Computed values

DFT-r2SCAN gives Te-substituted 3C-SiC (F-43m) at a doping level of 1.5×10²¹ atoms/cm³ (3.12% of Si lattice positions) (periodic dopant array, charge state q = 0, cell fixed to the undoped r2SCAN lattice, local symmetry -43m) (remark: not checked against measurements; another form is close in energy, and other methods may prefer it) a mean nearest-neighbor distance of Te of 2.053 Å, a displacement of Te from the lattice site of 0.00 Å, a mean nearest-neighbor distance of the replaced atom in the undoped host of 1.887 Å, a mean linear lattice strain if the cell were freed of 0.417 %, a linear lattice strain per dopant density of 2.76 Å³ and a theoretical change in the band gap from the dopants' lattice strain alone of 0.008 eV.
DFT-r2SCAN gives hexagonal SiC (4H, P6₃mc) with 1.0×10²¹ Te atoms/cm³ occupying 2.08% of the C positions (periodic array of neutral dopants, site beside 4 Si (hexagonal), at the undoped r2SCAN lattice, site symmetry m) (remark: not checked against measurements; another form is close in energy, and other methods may prefer it) a mean nearest-neighbor distance of Te of 2.386 Å, a shortest nearest-neighbor distance of Te of 2.347 Å, a longest nearest-neighbor distance of Te of 2.497 Å, a displacement of Te from the lattice site of 0.15 Å, a mean nearest-neighbor distance of the replaced atom in the undoped host of 1.886 Å and a mean linear lattice strain if the cell were freed of 0.732 %.
DFT-r2SCAN predicts that Te-substituted 3C-SiC (F-43m) at a doping level of 1.5×10²¹ atoms/cm³ (3.12% of C lattice positions) (periodic dopant array, charge state q = 0, cell fixed to the undoped r2SCAN lattice, local symmetry -43m) (remark: not checked against measurements) has a mean nearest-neighbor distance of Te of 2.353 Å, a displacement of Te from the lattice site of 0.00 Å and a mean nearest-neighbor distance of the replaced atom in the undoped host of 1.887 Å.
DFT-r2SCAN predicts that GaN:Te (P63mc, [Te] = 1.2×10²¹ cm⁻³, 2.78% of N sites) (periodic dopant array, charge state q = 0, cell fixed to the undoped r2SCAN lattice, local symmetry 3m) (remark: not checked against measurements) has a mean nearest-neighbor distance of Te of 2.417 Å, a shortest nearest-neighbor distance of Te of 2.408 Å, a longest nearest-neighbor distance of Te of 2.443 Å, a displacement of Te from the lattice site of 0.09 Å and a mean nearest-neighbor distance of the replaced atom in the undoped host of 1.948 Å.